Simulation summary

| formula | case | functional | remark | nuclear quadrupole coupling constant C_Q of ¹⁷O [MHz] | quadrupolar asymmetry parameter ηQ |
|---|---|---|---|---|---|
| a-InGaZnO4 (low density, 5.24 g/cc) | O atom (bonded to 1 In, 1 Ga and 1 Zn at 1.84 to 2.12 Å), quenched sample no. 1, free of defects | r2SCAN meta-GGA | such values missed their lab check; a learned potential made the glass; the sign means little, as η is near 1 | 4.18 | 0.98 |